First-principles data

r²SCAN run on tetragonal HfO2 (space group P42/nmc), Sc dopant on a Hf site (Sc_Hf) finished: displacement of Sc from the lattice site in charge state +1 = 0.17 Å